Simulation summary

r2SCAN gives HfSn3Te4 [#107] (remark: doubtful: it includes the strain energy of another functional's geometry) an energy of mixing from HfTe and SnTe in the P4/nmm structure of 228.7 meV/atom.
RPA@r2SCAN predicts that HfSnTe2 [P4mm] (remark: doubtful: the cell and its end members may not have kept one structure) has an energy of mixing from HfTe and SnTe in the P4/nmm structure of 202.4 meV/atom.